{"formula": "YIn2ScO6", "sg": "P1", "case": "on the lattice of La2YScO6", "xc": "GGA-PBEsol", "remark": "without LO-TO splitting", "maximum zone-center phonon frequency (no LO-TO splitting) [1/cm]": 517}
{"formula": "TaS2F", "sg": "Imma", "xc": "SevenNet-0 (machine-learned potential)", "volume per atom [Å³/atom]": 23.7}
{"formula": "ZnCdHgAsI3", "sg": "Pm", "xc": "r2SCAN+D3(BJ)", "remark": "doubtful: it includes the strain energy of another functional's geometry", "E_mix (ref. Cd2HgAsI3 and Zn2HgAsI3, both Pm) [meV atom⁻¹]": -2.228}
{"formula": "NbZnF6", "sg": "No. 149", "xc": "GGA-PBEsol", "electronic density of states near the Fermi level (within about 0.2 eV) [states/eV per atom]": 1.523, "GH [GPa]": 22.51, "VRH-averaged elastic modulus E [GPa]": 58.36, "elastic stiffness c11 [GPa]": 61.49, "elastic stiffness c12 [GPa]": 31.52, "elastic stiffness c13 [GPa]": 39.56}
{"formula": "ZnNi3CuHf", "sg": "No. 160", "xc": "HSE", "lowest zone-center optical phonon frequency (negative if imaginary) [1/cm]": 84.52}
{"formula": "PbTaP", "sg": "No. 129", "xc": "RPA@r2SCAN", "formation energy per atom [eV atom⁻¹]": 0.32}
{"formula": "ordered Mg0.8Zn0.2S0.4Se0.6", "sg": "No. 44", "xc": "GGA-PBEsol", "remark": "without LO-TO splitting", "maximum zone-center phonon frequency (no LO-TO splitting) [1/cm]": 363}
{"formula": "NbTa2TiC2", "sg": "No. 6", "xc": "GGA-PBEsol", "remark": "without LO-TO splitting", "maximum zone-center phonon frequency (no LO-TO splitting) [1/cm]": 684}